ZrSe2 monolayer on a polar CuBiP2Se6 monolayer, √3×√3/1×1 supercell, twist angle 30°, polar layer strained to match, its polarization pointing away from ZrSe2, which is on its Cu-free side | rev-vdW-DF2 (remark: not checked against measurements) | energy of the ZrSe2 valence-band top with respect to the polar layer's valence-band top 0.305 eV | ZrSe2 VBM vs. vacuum below the polar layer -5.318 eV | CB offset of ZrSe2 measured from the polar layer's CB edge -0.476 eV | conduction band edge E_c of ZrSe2 with respect to the vacuum level beneath the polar layer -4.874 eV